## Sc$_{3}$Mn$_{18}$Sn$_{19}$ in Cm, no. 8
r2SCAN results
density: 6.88 g/cm³
energy above competing phases: 79 meV/atom
cohesive energy: 3.38 eV/atom
states at Fermi level: 0.69 per eV per atom

## Hg$_{4}$Ti$_{6}$Ta$_{4}$O$_{25}$ in P2/c, no. 13
r²SCAN+U results
density: 7.53 g/cm³
energy above competing phases: 37 meV/atom

## MgPt(BO3)2 in R-3
r2SCAN results
density: 6.07 g/cm³
energy above competing phases: 1 meV/atom
cohesive energy: 5.81 eV/atom

## Rb$_{3}$Ti$_{8}$O$_{8}$N$_{4}$ in P2$_{1}$/m, no. 11
r2SCAN results
density: 4.85 g/cm³
energy above competing phases: 25 meV/atom
cohesive energy: 6.05 eV/atom
states at Fermi level: 0.30 per eV per atom

## lead hafnate in R3c, no. 161
r2SCAN results
density: 10.14 g/cm³
energy above competing phases: 17 meV/atom
cohesive energy: 6.31 eV/atom

## Na6Ca4(O2)(SO4)6 in P1
r2SCAN results
density: 2.84 g/cm³
energy above competing phases: 16 meV/atom
cohesive energy: 4.68 eV/atom

## Pd$_{3}$Pt$_{5}$Au$_{4}$ in P-1, no. 2
PBEsol results
density: 18.56 g/cm³
energy above competing phases: 28 meV/atom
states at Fermi level: 1.16 per eV per atom

## Ni$_{3}$Ga$_{2}$Ge in P-6m2, no. 187
r2SCAN results
density: 7.77 g/cm³
energy above competing phases: -13 meV/atom
cohesive energy: 4.29 eV/atom
states at Fermi level: 0.50 per eV per atom

## tin(II) phosphite in Cmce, no. 64
r2SCAN results
density: 3.41 g/cm³
energy above competing phases: 20 meV/atom
cohesive energy: 4.53 eV/atom

## TiMoCo$_{2}$Si$_{2}$ in Pmn2$_{1}$, no. 31
r²SCAN+rVV10 results
density: 7.08 g/cm³
energy above competing phases: -19 meV/atom
cohesive energy: 5.72 eV/atom
states at Fermi level: 0.37 per eV per atom

## ordered Na$_{1.5}$Li$_{0.5}$SO$_{4}$ in P-1, no. 2
r²SCAN+rVV10 results
density: 2.77 g/cm³
energy above competing phases: 25 meV/atom
cohesive energy: 4.41 eV/atom

## CsY4Th3As6Te2 in R-3m
r2SCAN results
density: 6.81 g/cm³
energy above competing phases: 28 meV/atom
cohesive energy: 5.22 eV/atom
states at Fermi level: 0.33 per eV per atom